Calculated properties

PBEsol gives sodium indium tungstate (NaInW<sub>2</sub>O<sub>8</sub>) (P2) (at the lattice parameters of CuInW<sub>2</sub>O<sub>8</sub>) a ⟨d<sub>NN</sub>⟩ of 1.890 Å and an average Na-site bond length (6 nearest neighbors) of 2.239 Å.
PBE predicts that Fe<sub>2</sub>Co<sub>3</sub>Pt<sub>3</sub> (Pmmm) (at the lattice parameters of Fe<sub>2</sub>Co<sub>3</sub>Au<sub>3</sub>) has a ⟨d<sub>NN</sub>⟩ of 2.649 Å and an average Pt-site bond length (12 nearest neighbors) of 2.711 Å.
PBE+D3(BJ) predicts that TiS2 (P-3m1) (+2.25% uniaxial strain along [11-20], other dimensions held) has a ⟨d<sub>NN</sub>⟩ of 2.406 Å, a shortest S–neighbor distance in the first coordination shell of 2.406 Å and a largest S–ligand distance in the first coordination shell of 2.423 Å.
PBE predicts that ordered Rb<sub>1.5</sub>K<sub>1.5</sub>AuO (P-4m2) (+2.4% [110] uniaxial strain, lateral dimensions fixed) has a ⟨d<sub>NN</sub>⟩ of 2.956 Å, a shortest K–neighbor distance in the first coordination shell of 2.647 Å and a largest K–ligand distance in the first coordination shell of 2.773 Å.
PBEsol gives Zr<sub>5</sub>HfCN<sub>5</sub> (P3m1) (+3% [1-100] uniaxial strain, lateral dimensions fixed) a ⟨d<sub>NN</sub>⟩ of 2.287 Å, a shortest Hf–neighbor distance in the first coordination shell of 2.275 Å and a largest Hf–ligand distance in the first coordination shell of 2.348 Å.
PBEsol predicts that Ag<sub>2</sub>PdBr<sub>4</sub> (P4/mmm) (at the lattice parameters of K<sub>2</sub>PdBr<sub>4</sub>) has a ⟨d<sub>NN</sub>⟩ of 2.699 Å and an average Ag-site bond length (8 nearest neighbors) of 3.375 Å.
PBE predicts that Ni<sub>3</sub>Cu<sub>3</sub>Sn<sub>2</sub> (Pm) (+3% biaxial (001) strain at constant perpendicular cell length) has a ⟨d<sub>NN</sub>⟩ of 2.634 Å, a shortest Sn–neighbor distance in the first coordination shell of 2.681 Å and a largest Sn–ligand distance in the first coordination shell of 2.881 Å.
PBE+D3(BJ) gives AlB<sub>7</sub>N<sub>8</sub> (Cmm2) (-1.5% [100] uniaxial strain, lateral dimensions fixed) a ⟨d<sub>NN</sub>⟩ of 1.460 Å, a shortest Al–neighbor distance in the first coordination shell of 1.675 Å and a largest Al–ligand distance in the first coordination shell of 1.691 Å.
PBE predicts that Zn3SSeTe (Cm, monoclinic) (-2.4% strain along [010], no Poisson relaxation) has a ⟨d<sub>NN</sub>⟩ of 2.417 Å, a shortest Zn–neighbor distance in the first coordination shell of 2.350 Å and a largest Zn–ligand distance in the first coordination shell of 2.640 Å.
PBE gives AgCu2In (Cmmm) (on the lattice of AgCu2Al) a ⟨d<sub>NN</sub>⟩ of 2.652 Å and an average In-site bond length (12 nearest neighbors) of 2.745 Å.
r²SCAN predicts that Ta<sub>2</sub>Nb<sub>3</sub>TiC<sub>6</sub> (Pm) (-3.6% [010] uniaxial strain, lateral dimensions fixed) has a ⟨d<sub>NN</sub>⟩ of 2.177 Å, a shortest Ta–neighbor distance in the first coordination shell of 2.176 Å and a largest Ta–ligand distance in the first coordination shell of 2.237 Å.
r²SCAN predicts that a sheet of Mo2S3Se has a ⟨d<sub>NN</sub>⟩ of 2.423 Å, a distance between the outermost atomic planes of 3.468 Å, an a of 3.217 Å, a length of lattice vector b of 11.13 Å and an average Mo-site bond length (6 nearest neighbors) of 2.438 Å.
PBEsol gives ordered Hf<sub>0.5</sub>Ti<sub>0.5</sub>Si<sub>0.5</sub>Ge<sub>0.5</sub> (Pm) (-3% biaxial (001) strain at constant perpendicular cell length) a ⟨d<sub>NN</sub>⟩ of 2.481 Å, a shortest Hf–neighbor distance in the first coordination shell of 2.550 Å and a largest Hf–ligand distance in the first coordination shell of 2.817 Å.
PBE predicts that ordered Cd<sub>0.25</sub>Zn<sub>0.75</sub> (Pmm2) (+1.6% [010] uniaxial strain, lateral dimensions fixed) has a ⟨d<sub>NN</sub>⟩ of 2.782 Å, a shortest Zn–neighbor distance in the first coordination shell of 2.748 Å and a largest Zn–ligand distance in the first coordination shell of 3.339 Å.
PBEsol predicts that GeSi<sub>2</sub> (P-3m1) (+2% biaxial (0001) strain at constant perpendicular cell length) has a ⟨d<sub>NN</sub>⟩ of 2.384 Å, a shortest Si–neighbor distance in the first coordination shell of 2.363 Å and a largest Si–ligand distance in the first coordination shell of 2.425 Å.
PBE predicts that Sc<sub>5</sub>InN<sub>6</sub> (C2/m) (+1.6% biaxial (001) strain at constant perpendicular cell length) has a ⟨d<sub>NN</sub>⟩ of 2.259 Å, a shortest N–neighbor distance in the first coordination shell of 2.225 Å and a largest N–ligand distance in the first coordination shell of 2.368 Å.
PBE gives ScYSi<sub>2</sub>O<sub>7</sub> (C2) (at the lattice parameters of ScInSi<sub>2</sub>O<sub>7</sub>) a ⟨d<sub>NN</sub>⟩ of 1.725 Å and an average Y-site bond length (6 nearest neighbors) of 2.267 Å.
PBEsol predicts that Ba<sub>3</sub>ZrTi<sub>2</sub>O<sub>9</sub> (P4/mmm) (-3.6% biaxial (001) strain at constant perpendicular cell length) has a ⟨d<sub>NN</sub>⟩ of 2.115 Å, a shortest Ti–neighbor distance in the first coordination shell of 1.942 Å and a largest Ti–ligand distance in the first coordination shell of 1.966 Å.
LDA gives Co<sub>3</sub>Ni<sub>2</sub>Si<sub>10</sub> (C2/m) (under +6.75% shear between [100] and [010]) a ⟨d<sub>NN</sub>⟩ of 2.269 Å, a shortest Ni–neighbor distance in the first coordination shell of 2.277 Å and a largest Ni–ligand distance in the first coordination shell of 2.328 Å.
PBEsol predicts that ordered NbAs<sub>0.5</sub>P<sub>0.5</sub> (Imm2) (+1.5% [001] uniaxial strain, lateral dimensions fixed) has a ⟨d<sub>NN</sub>⟩ of 2.552 Å, a shortest As–neighbor distance in the first coordination shell of 2.597 Å and a largest As–ligand distance in the first coordination shell of 2.619 Å.
LDA gives indium arsenide (InAs) (under +1.8% shear between [001] and [110]) a ⟨d<sub>NN</sub>⟩ of 2.604 Å, a shortest As–neighbor distance in the first coordination shell of 2.604 Å and a largest As–ligand distance in the first coordination shell of 2.616 Å.
PBE+D3(BJ) predicts that nevskite (bismuth monoselenide) (+1.5% biaxial (0001) strain at constant perpendicular cell length) has a ⟨d<sub>NN</sub>⟩ of 2.950 Å, a shortest Se–neighbor distance in the first coordination shell of 2.886 Å and a largest Se–ligand distance in the first coordination shell of 3.111 Å.
PBEsol gives ordered CuIn<sub>0.75</sub>Ga<sub>0.25</sub>O<sub>2</sub> (P2/m) (+3% [100] uniaxial strain, lateral dimensions fixed) a ⟨d<sub>NN</sub>⟩ of 1.915 Å, a shortest Ga–neighbor distance in the first coordination shell of 2.040 Å and a largest Ga–ligand distance in the first coordination shell of 2.075 Å.
PBE predicts that a two-dimensional structure of AuSb has a ⟨d<sub>NN</sub>⟩ of 2.735 Å, a distance between the outermost atomic planes of 2.722 Å, an a of 4.744 Å and an average Au-site bond length (8 nearest neighbors) of 3.045 Å.
PBE gives infinite-layer CaCoO<sub>2</sub> (P4/mmm) (+1.6% [100] uniaxial strain, lateral dimensions fixed) a ⟨d<sub>NN</sub>⟩ of 2.065 Å, a shortest Ca–neighbor distance in the first coordination shell of 2.502 Å and a largest Ca–ligand distance in the first coordination shell of 2.526 Å.
r²SCAN predicts that RuNiCu<sub>3</sub> (I4mm) (-2.4% biaxial (110) strain at constant perpendicular cell length) has a ⟨d<sub>NN</sub>⟩ of 2.447 Å, a shortest Ni–neighbor distance in the first coordination shell of 2.416 Å and a largest Ni–ligand distance in the first coordination shell of 2.496 Å.
rev-vdW-DF2 gives ZnCTe2 (R3m) (on the lattice of HgCTe2) a ⟨d<sub>NN</sub>⟩ of 2.246 Å and an average distance from the Zn site to its first coordination shell of 2.006 Å.
r²SCAN predicts that cubic perovskite BTO (under +3.6% shear between [001] and [110]) has a ⟨d<sub>NN</sub>⟩ of 2.157 Å, a shortest Ba–neighbor distance in the first coordination shell of 2.791 Å and a largest Ba–ligand distance in the first coordination shell of 2.863 Å.
LDA gives PbSnS<sub>2</sub> (R3m) (at the lattice parameters of PbHgS<sub>2</sub>) a ⟨d<sub>NN</sub>⟩ of 2.642 Å and an average Sn-site bond length (4 nearest neighbors) of 2.626 Å.
PBE+D3(BJ) predicts that ordered HgGaS<sub>0.5</sub>Se<sub>1.5</sub> (P3m1) (at the lattice parameters of In<sub>2</sub>Ga<sub>2</sub>SSe<sub>3</sub>) has a ⟨d<sub>NN</sub>⟩ of 2.557 Å and an average Hg-site bond length (4 nearest neighbors) of 2.677 Å.
PBE gives a sheet of HfTaSe4 (+3% biaxial strain in its plane) a ⟨d<sub>NN</sub>⟩ of 2.649 Å, a distance between the outermost atomic planes of 3.167 Å, a shortest Hf–neighbor distance in the first coordination shell of 2.696 Å and a largest Hf–ligand distance in the first coordination shell of 2.705 Å.
PBEsol predicts that HfO2 (P42/mnm) (on the lattice of NbO2) has a ⟨d<sub>NN</sub>⟩ of 2.017 Å and an average Hf-site bond length (6 nearest neighbors) of 2.034 Å.